With r2SCAN, we obtain for LaIr3Zn2 (space group P6/mmm, hexagonal) a formation energy per atom of -0.52 eV/atom.
Calculations on HfZrReTc3 (space group R3m) with r2SCAN yield a formation energy per atom of -0.36 eV/atom.
With r2SCAN, we obtain for TiFe2NiSi3 (space group C2/m, monoclinic) (spin-restricted) a formation energy per atom of -0.25 eV/atom.
With r2SCAN+rVV10, we obtain for β-pyrochlore CsW2O6 a formation energy per atom of -2.38 eV/atom.